SiO<sub>2</sub> with an amorphous structure, one N2 molecule, at one cell's bottleneck, in a ring of 7 Si and 7 O atoms, centred 2.08 Å from the nearest atom of the undisturbed glass, closest contact N to O 2.65 Å, at the transition state by r2SCAN+rVV10 (remark: a learned potential made the glass) => guest harm. vib. freq. (highest, glass fixed) 2490 1/cm, 2nd highest guest harmonic frequency in the frozen-host approximation 270 1/cm, harmonic wavenumber ν̃ of the 3rd highest guest mode in a rigid glass matrix 210 1/cm, guest harm. vib. freq. (4th highest, glass fixed) 190 1/cm, guest harm. vib. freq. (5th highest, glass fixed) 150 1/cm